{"compound": "CsVPS5", "space_group": "P-1", "method": "r2SCAN+rVV10", "G [GPa]": 6.8, "elastic modulus (E) [GPa]": 17.3, "Poisson's ratio (μ)": 0.27, "crystallographic density Dx [g cm⁻³]": 3.03, "bulk modulus [GPa]": 7.9, "Ranganathan–Ostoja-Starzewski anisotropy index": 12}
{"compound": "LaCu2Sb2O4S2", "space_group": "I4/mmm", "method": "r2SCAN+rVV10", "G [GPa]": 37.4, "elastic modulus (E) [GPa]": 96.2, "Poisson's ratio (μ)": 0.29, "crystallographic density Dx [g cm⁻³]": 6.11, "bulk modulus [GPa]": 71.5, "Ranganathan–Ostoja-Starzewski anisotropy index": 1.2}